PBEsol gives a neutral chromium-site vacancy in rhombohedral Al2Cr2V3 [No. 166] (28-atom supercell, referenced to the pure elements) a formation energy of 1.87 eV.

HSE06 predicts that a neutral aluminum-site vacancy (site 1 of 2) in monoclinic AlB2N3 [No. 6] (48-atom supercell, referenced to the pure elements) (remark: doubtful) has a formation energy of 7.32 eV.

HSE06 gives a neutral mercury-site vacancy (next to 1 Se and 3 Te) in trigonal Hg2SeTe3Zn2 [No. 156] (32-atom supercell, referenced to the pure elements) (remark: doubtful: it includes the strain energy of another functional's geometry) a formation energy of 1.97 eV.

rMS-RPBEl gives a neutral zinc-site vacancy in tetragonal CuRuZn2 [No. 123] (32-atom supercell, referenced to the pure elements) (remark: doubtful: it includes the strain energy of another functional's geometry) a formation energy of 2.42 eV.

PBEsol gives neutral interstitial carbon in orthorhombic Fe3Ga3Mn2 [No. 47] (32-atom supercell, referenced to the pure elements) a formation energy of -0.55 eV.

PBEsol predicts that a neutral cobalt-site vacancy in cubic CoGaRuSi [No. 216] (32-atom supercell, referenced to the pure elements) has a formation energy of 1.15 eV.

MACE-MPA-0 (machine-learned potential) predicts that a neutral palladium-site vacancy in cubic NiPdSnTi [No. 216] (32-atom supercell, referenced to the pure elements) has a formation energy of 0.82 eV.

PBEsol gives a neutral Mg vacancy in CaMgF4 [C2/c] (24-atom cell, from the pure elements) (remark: doubtful) a formation energy of 12.39 eV.

SevenNet-0 (machine-learned potential) predicts that a neutral S-on-C antisite in Zr3C2S [P63/mmc] (48-atom cell, from the pure elements) has a formation energy of -0.91 eV.

HSE06 gives a neutral silicon-on-magnesium antisite defect (8-fold site) in tetragonal Mg5Si3Sr2 [No. 99] (30-atom supercell, referenced to the pure elements) (remark: doubtful: it includes the strain energy of another functional's geometry) a formation energy of 0.60 eV.

r2SCAN+D3(BJ) predicts that a neutral oxygen-site vacancy (site 7 of 8) in monoclinic HfO8Ta2Ti [No. 8] (36-atom supercell, referenced to the pure elements) has a formation energy of 6.36 eV.

rMS-RPBEl predicts that a neutral yttrium-on-scandium antisite defect in tetragonal GaNSc2Y [No. 123] (30-atom supercell, referenced to the pure elements) (remark: doubtful: it includes the strain energy of another functional's geometry) has a formation energy of 0.43 eV.

AM05 predicts that a neutral antimony-site vacancy in hexagonal In3Sb3Sc10 [No. 189] (32-atom supercell, referenced to the pure elements) (remark: doubtful: it includes the strain energy of another functional's geometry) has a formation energy of 4.19 eV.

PBEsol predicts that a neutral gallium-on-titanium antisite defect in trigonal Co2Ga3Ti3 [No. 157] (24-atom supercell, referenced to the pure elements) has a formation energy of 1.37 eV.

LDA gives a neutral cobalt-site vacancy (site 1 of 2) in cubic Al16Co7Ti6 [No. 225] (29-atom supercell, referenced to the pure elements) (remark: doubtful: it includes the strain energy of another functional's geometry) a formation energy of 1.34 eV.

r2SCAN predicts that a neutral Te interstitial in HfZr3Se6Te2 [P3m1] (36-atom cell, from the pure elements) (remark: doubtful: it includes the strain energy of another functional's geometry) has a formation energy of 2.65 eV.

HSE06 predicts that neutral interstitial carbon in orthorhombic MoNbTa6 [No. 65] (32-atom supercell, referenced to the pure elements) (remark: doubtful: it includes the strain energy of another functional's geometry) has a formation energy of -1.62 eV.

PBEsol predicts that a neutral Au vacancy in AgAuS2 [P21/c] (32-atom cell, from the pure elements) has a formation energy of 1.82 eV.

PBEsol+D3 predicts that a neutral lanthanum-site vacancy in rhombohedral HLaO [No. 166] (24-atom supercell, referenced to the pure elements) (remark: doubtful: it includes the strain energy of another functional's geometry) has a formation energy of 10.69 eV.

PET-OMat-S (machine-learned potential) predicts that a neutral nickel-site vacancy (next to 4 Ga and 8 Ni) in tetragonal Cu2GaNi5 [No. 139] (32-atom supercell, referenced to the pure elements) has a formation energy of 1.15 eV.

r2SCAN+D3(BJ)+SOC gives a neutral phosphorus-site vacancy in orthorhombic AsCdPSi [No. 24] (32-atom supercell, referenced to the pure elements) (remark: doubtful: it includes the strain energy of another functional's geometry) a formation energy of 3.07 eV.

PBEsol predicts that a neutral zirconium-on-chromium antisite defect (11-fold site) in hexagonal Cr6P4Zr [No. 187] (33-atom supercell, referenced to the pure elements) (remark: doubtful: the cells may be in different spin or electronic states, so their differences needn't come from the stated change) has a formation energy of -0.17 eV.

r2SCAN+D4 gives a neutral native cadmium interstitial in tetragonal Cd3Se2Te [No. 119] (30-atom supercell, referenced to the pure elements) a formation energy of 2.27 eV.

PET-OMat-S (machine-learned potential) gives a neutral scandium-site vacancy (8-fold site) in rhombohedral AgAlCu2Sc4 [No. 166] (32-atom supercell, referenced to the pure elements) a formation energy of 2.13 eV.